[optB88-vdW] YAlO3 (#62), (001) surface plane, 10.3 Å film (remark: doubtful: it includes the strain energy of another functional's geometry): surface energy = 1.9 J/m2